| Formula | Space group | Theory | Remark | Calculated band gap [eV] |
|---|---|---|---|---|
| CsErVBr6 | P312 | r2SCAN+U+rVV10 | 4f levels left out | 3.19 |
| F₇Li₄Tl | F4̄3m | HSE06 | - | 5.81 |
| FLa₃N₄Si | Pnma | HSE06 | - | 3.03 |
| C₄KO₁₂Sr₃ | R32 | HSE06 | - | 0.00 |